DFT results

interstitial-type O defect near the boundary of non-crystalline SiO$_2$ on non-crystalline InGaZnO$_4$ (5.7 Å into the amorphous InGaZnO4 from interface 1, bonded to 1 In + 1 O + 1 Zn at charge +2, bonded to 2 Ga + 1 In + 1 Zn at charge -2) was studied in HSE06 hybrid DFT (remark: one site in one model; a metastable level; the defect moves or rebonds away from this site; its depth differs with its charge; this method missed its lab check; includes rebonding), where its vertical level above valence band of amorphous InGaZnO4 (charge +1 to 0) equals 3.15 eV, its relaxation energy after the vertical transition (charge +1 to 0) equals 2.03 eV and its mass-weighted displacement ΔQ between the charge states (+1/0) equals 19.7 amu^½ Å.